Calculated properties

gaseous Si(NH2)4, name: tetraaminosilane by binary-encounter-Bethe (BEB) theory on G0W0 levels//ωB97X-D3(BJ) (remark: not checked against measurements) -> total ionization cross section at an incident electron energy of 70 eV 14.5 Å², total ionization cross section at an incident electron energy of 100 eV 14.2 Å², total ionization cross section at an incident electron energy of 200 eV 11.3 Å², total ionization cross section at an incident electron energy of 500 eV 6.66 Å², total ionization cross section at an incident electron energy of 1000 eV 4.04 Å²
gaseous TiF3(NMe2), name: (dimethylamido)trifluorotitanium by binary-encounter-Bethe (BEB) theory on G0W0 levels//ωB97X-D3(BJ) (remark: not checked against measurements) -> total ionization cross section at an incident electron energy of 70 eV 14.2 Å², total ionization cross section at an incident electron energy of 100 eV 14.6 Å², total ionization cross section at an incident electron energy of 200 eV 12.6 Å², total ionization cross section at an incident electron energy of 500 eV 7.91 Å², total ionization cross section at an incident electron energy of 1000 eV 4.94 Å²
gaseous AgBr, name: silver monobromide by binary-encounter-Bethe (BEB) theory on G0W0 levels//ωB97X-D3(BJ) (remark: not checked against measurements) -> total ionization cross section at an incident electron energy of 70 eV 10.5 Å², total ionization cross section at an incident electron energy of 100 eV 10.1 Å², total ionization cross section at an incident electron energy of 200 eV 8.03 Å², total ionization cross section at an incident electron energy of 500 eV 4.79 Å², total ionization cross section at an incident electron energy of 1000 eV 2.93 Å²
gaseous FeBr2(CO)4, name: dibromotetracarbonyliron by binary-encounter-Bethe (BEB) theory on G0W0 levels//ωB97X-D3(BJ) (remark: not checked against measurements) -> total ionization cross section at an incident electron energy of 70 eV 23.1 Å², total ionization cross section at an incident electron energy of 100 eV 23.0 Å², total ionization cross section at an incident electron energy of 200 eV 19.2 Å², total ionization cross section at an incident electron energy of 500 eV 11.9 Å², total ionization cross section at an incident electron energy of 1000 eV 7.36 Å²
gaseous SiF2(NEtMe), name: (ethylmethylamido)difluorosilicon by binary-encounter-Bethe (BEB) theory on G0W0 levels//ωB97X-D3(BJ) (remark: not checked against measurements) -> total ionization cross section at an incident electron energy of 70 eV 15.4 Å², total ionization cross section at an incident electron energy of 100 eV 15.5 Å², total ionization cross section at an incident electron energy of 200 eV 12.8 Å², total ionization cross section at an incident electron energy of 500 eV 7.75 Å², total ionization cross section at an incident electron energy of 1000 eV 4.76 Å²
gaseous Ti(MeCp)F3, name: trifluoro(methylcyclopentadienyl)titanium by binary-encounter-Bethe (BEB) theory on G0W0 levels//ωB97X-D3(BJ) (remark: not checked against measurements) -> total ionization cross section at an incident electron energy of 70 eV 19.9 Å², total ionization cross section at an incident electron energy of 100 eV 20.2 Å², total ionization cross section at an incident electron energy of 200 eV 17.0 Å², total ionization cross section at an incident electron energy of 500 eV 10.5 Å², total ionization cross section at an incident electron energy of 1000 eV 6.51 Å²
gaseous TiCp2Me2, name: bis(cyclopentadienyl)dimethyltitanium by binary-encounter-Bethe (BEB) theory on G0W0 levels//ωB97X-D3(BJ) (remark: not checked against measurements) -> total ionization cross section at an incident electron energy of 70 eV 35.9 Å², total ionization cross section at an incident electron energy of 100 eV 34.6 Å², total ionization cross section at an incident electron energy of 200 eV 27.1 Å², total ionization cross section at an incident electron energy of 500 eV 15.8 Å², total ionization cross section at an incident electron energy of 1000 eV 9.54 Å²
gaseous TiCl2(OtBu), name: (tert-butoxo)dichlorotitanium by binary-encounter-Bethe (BEB) theory on G0W0 levels//ωB97X-D3(BJ) (remark: not checked against measurements) -> total ionization cross section at an incident electron energy of 70 eV 23.2 Å², total ionization cross section at an incident electron energy of 100 eV 22.7 Å², total ionization cross section at an incident electron energy of 200 eV 18.1 Å², total ionization cross section at an incident electron energy of 500 eV 10.6 Å², total ionization cross section at an incident electron energy of 1000 eV 6.45 Å²